Calculations on Y6OsO12 in R-3, #148 with r2SCAN yield an ab-plane effective electron mass of 6.5 m₀ and an electron effective mass along c of 7.2 m₀. With r2SCAN, we obtain for La4Ti3O12 in P-1, #2 an electron effective mass me* along the b direction of 0.60 m₀ and an electron effective mass along a of 0.85 m₀. With r2SCAN, we obtain for Ca3Al2N4 in Pnnm, #58 an electron effective mass along a of 0.25 m₀, an electron effective mass along c of 0.52 m₀ and an electron effective mass me* along the b direction of 0.68 m₀. With r2SCAN, we obtain for CsSb(AsO4)2 in P-3, #147 an ab-plane effective electron mass of 0.56 m₀ and an electron effective mass along c of 1.2 m₀. Calculations on Bi2FeO(SeO3)2Cl3 in P21/m, #11 with r2SCAN+U+rVV10 yield an electron effective mass me* along the b direction of 29 m₀. Calculations on terbium manganite (TbMnO3) in Pnma, #62 with r2SCAN+U yield an electron effective mass me* along the b direction of 0.66 m₀, an electron effective mass along a of 3.7 m₀ and an electron effective mass along c of 4.7 m₀. With r2SCAN, we obtain for Na3Au(S2O3)2·2H2O in P21/c, #14 an electron effective mass me* along the b direction of 5.0 m₀, an electron effective mass along c of 6.9 m₀ and a conduction-band effective mass along the bc-plane normal of 22 m₀. With r2SCAN+rVV10, we obtain for C14H10Cl2Fe2O4Si in C2/c, #15 an electron effective mass me* along the b direction of 6.6 m₀, an electron effective mass along a direction 18° from [100] of 12 m₀ and an effective mass of electrons at an angle of 18° to the normal of the ab plane of 14 m₀. Calculations on Ca2MnO3 in P-3m1, #164 with r2SCAN+U yield an ab-plane effective electron mass of 0.81 m₀ and an electron effective mass along c of 0.95 m₀. With r2SCAN+rVV10, we obtain for TlHg3Sb2Br3 in Pbcm, #57 an electron effective mass along a of 0.22 m₀, an electron effective mass along c of 0.23 m₀ and an electron effective mass me* along the b direction of 0.55 m₀. With r2SCAN+rVV10, we obtain for RbGdMnSe3 in Cmcm an electron effective mass along c of 2.4 m₀, an electron effective mass along a of 2.8 m₀ and an electron effective mass me* along the b direction of 22 m₀. With r2SCAN+U, we obtain for RbNa2MoF6 in Pnnm, #58 an electron effective mass along c of 0.60 m₀, an electron effective mass along a of 0.61 m₀ and an electron effective mass me* along the b direction of 0.63 m₀. Calculations on C28H20N6 in P-1, #2 with r2SCAN+rVV10 yield an electron effective mass along a of 1.9 m₀. Calculations on NaLiAl4Si2O10(OH)2 in C2, #5 with r2SCAN yield an electron effective mass along a of 0.46 m₀, an electron effective mass me* along the b direction of 0.46 m₀ and an effective mass of electrons along the ab-plane normal of 0.50 m₀. With r2SCAN, we obtain for RbV3O8 in P21/m an electron effective mass me* along the b direction of 1.9 m₀ and an electron effective mass along a of 2.5 m₀. With r2SCAN+rVV10, we obtain for C16H16ClNO3S in P21 an electron effective mass along a direction 3° from [001] of 7.2 m₀ and an electron effective mass at 3° from the normal to the bc plane of 36 m₀.